Calculated properties

formula  space group  theory  energy width ΔE of the hyperbolic window [eV]  average interband ε₂ between 800 and 2500 nm
monoclinic NbPd8Cu2  C2/m  r2SCAN  0.00  64
orthorhombic La2Pd5Pt5  Pmmm  r2SCAN  0.00  32
tetragonal In9Ga2Bi  P4/mmm  r2SCAN  0.00  69
tetragonal Ni7GeSi2  I4/mmm  r2SCAN  0.00  43
tetragonal Pd4AgAu4  I4/mmm  r2SCAN  0.00  27
monoclinic Mg2ZrPd8  C2/m  r2SCAN  0.00  40
tetragonal Sc4Mg5Zr  P4/mmm  r2SCAN  0.00  25
orthorhombic CaAg  Pnma  r2SCAN  0.00  33
monoclinic CaGeSi  P2/m  r2SCAN  0.10  1.8
tetragonal MgZrZn  I4mm  r2SCAN  0.00  36
monoclinic BaMg3Al2  C2/m  r2SCAN  0.00  31
monoclinic YbFe2O4  C2/m  r²SCAN+U  0.85  0.20